First-principles data

Q: What does r2SCAN+rVV10 give for a C atom (in CH3; bonded to 3 H, and to O of the surface) of reacted CH2 (turned into CH3 (with H from the slab, on O)) on (101)-oriented α-cristobalite SiO<sub>2</sub> with a single-silanol surface concentration of 4.9 × 10¹⁴ cm⁻² (adsorbed at an areal density of 0.61/nm²) (remark: other products may be lower)?
A: The C-H bond distance is 1.09 Å, the length of the C-O bond to the substrate is 1.43 Å and the z − z(top heavy atom of the adsorbate-free surface) is 0.9 Å.

Q: What does r2SCAN+rVV10 give for a C atom (in C2H6N; bonded to 3 H and N; one of 4 alike) of the adsorbed product of the step Ti(NMe2)3* → Ti(NMe2)2* + NMe2* (earlier: Ti(NMe2)4 dissociates at its bond to NMe2) on pristine ruthenium (0001) substrate (adsorbed at an areal density of 0.99/nm²) (remark: the product may have lower forms)?
A: The C-H bond distance is 1.10 Å, the C-N bond distance is 1.46 Å and the z − z(top heavy atom of the adsorbate-free surface) is 2.7 Å.

Q: What does r2SCAN+rVV10 give for a C atom (bonded to H, C and N, and to Ir of the surface) of intact adsorbed pyrrole on Ir(111) with a quarter monolayer of O adsorbed at fcc hollows in a (2×2) pattern (adsorbed at an areal density of 0.98/nm²) (remark: a bond of the surface opens)?
A: The C-H bond distance is 1.08 Å, the C-C bond distance is 1.42 Å, the C-N bond distance is 1.46 Å, the length of the C-Ir bond to the substrate is 2.16 Å and the z − z(top heavy atom of the adsorbate-free surface) is 0.9 Å.

Q: What does r2SCAN+rVV10 give for a C atom (bonded to H and 2 N, and to 2 Mo of the surface) of intact adsorbed 1,2,4-triazole on pristine molybdenum (110) substrate (adsorbed at an areal density of 0.89/nm²)?
A: The C-H bond distance is 1.10 Å, the length of the shortest carbon–nitrogen bond is 1.42 Å, the maximum C–N bond length is 1.49 Å, the length of the C-Mo bond to the substrate is 2.42 Å and the z − z(top heavy atom of the adsorbate-free surface) is 1.9 Å.

Q: What does r2SCAN+rVV10 give for a C atom (bonded to H, 2 C and Zr; one of 5 alike) of intact adsorbed ZrCp(NMe2)3 on InGaZnO<sub>4</sub> (amorphous, 6.9 surface OH per nm²) (adsorbed at an areal density of 0.86/nm²) (remark: one small patch, and a learned potential made the glass; the surface is metastable, as it has a lower form; at best metastable, as a reacted form is lower)?
A: The C-H bond distance is 1.08 Å, the smallest bonded C–C distance is 1.40 Å, the longest C–C bond is 1.41 Å, the C-Zr bond distance is 2.62 Å and the z − z(top heavy atom of the adsorbate-free surface) is 2.8 Å.

Q: What does r2SCAN+rVV10 give for a C atom (bonded to H, O and 2 C) of intact adsorbed iPrOH on bare monoclinic HfO2(-111) (coverage 0.76 per nm²)?
A: The C-H bond distance is 1.10 Å, the C-O bond distance is 1.45 Å, the C-C bond distance is 1.51 Å and the z − z(top heavy atom of the adsorbate-free surface) is 1.9 Å.

Task: estimate the r2SCAN+rVV10 result for a C atom (bonded to H and 2 C, and to 2 W of the surface; C-C 1.46 to 1.47 Å, C-surface W 2.43 to 2.45 Å; one of 2 alike) of intact adsorbed PhSH on pristine tungsten (110) substrate (adsorbed at an areal density of 0.88/nm²) (remark: at best metastable, as a reacted form is lower).
Answer: C-H bond distance 1.11 Å and z − z(top heavy atom of the adsorbate-free surface) 2.0 Å

Task: estimate the r2SCAN+rVV10 result for a C atom (in C4H12NSi; bonded to 3 H and Si; one of 2 alike) of reacted SiMe2(NMe2)2 (split into C4H12NSi (on Al and O) and C2H6N (on Al)) on bare α-Al2O3(0001) (coverage 0.73 per nm²) (remark: other products may be lower).
Answer: C-H bond distance 1.09 Å, C-Si bond distance 1.86 Å and z − z(top heavy atom of the adsorbate-free surface) 3.1 Å

Task: estimate the r2SCAN+rVV10 result for a C atom (bonded to 3 H and O) of intact adsorbed MeOH on RuAl(110) (clean surface) (adsorbed at an areal density of 1.00/nm²).
Answer: C-H bond distance 1.09 Å, C-O bond distance 1.44 Å and z − z(top heavy atom of the adsorbate-free surface) 3.2 Å

Task: estimate the r2SCAN+rVV10 result for a C atom (in CH3Zn; bonded to 3 H and Zn) of reacted ZnMe2 (split into CH3Zn (on Si) and CH3 (on Si)) on bare (100)-oriented silicon surface with asymmetric dimers in a primitive (2×2) pattern (adsorbed at an areal density of 0.85/nm²) (remark: other products may be lower).
Answer: C-H bond distance 1.09 Å, C-Zn bond distance 1.92 Å and z − z(top heavy atom of the adsorbate-free surface) 3.6 Å

Q: What does r2SCAN+rVV10 give for a C atom (in C2H7GaN; bonded to 3 H and C) of the adsorbed product of the step N-GaEt2* + NH3 → N-GaEt(NH2)* + C2H6 (earlier: GaEt3 binds at N-H and loses Et as C2H6) on NH<sub>2</sub>- and NH-covered beta-phase Si<sub>3</sub>N<sub>4</sub>(0001) (6.0 and 6.0 per nm², respectively) (adsorbed at an areal density of 0.67/nm²) (remark: the product may have lower forms)?
A: The C-H bond distance is 1.09 Å, the C-C bond distance is 1.53 Å and the z − z(top heavy atom of the adsorbate-free surface) is 2.6 Å.